Computed values

Formula, Symmetry, Case, Theory, Result
monoclinic ZnSnO2, "Pm, no. 6", -, rev-vdW-DF2, Zn-site bond length averaged over the 4 nearest neighbours 2.031 Å
tetragonal ScGaAlN3, "I4mm, no. 107", (001) in-plane biaxial strain of -1%, DFT (PBEsol), εzz (z normal to the (001) plane) 0.905 %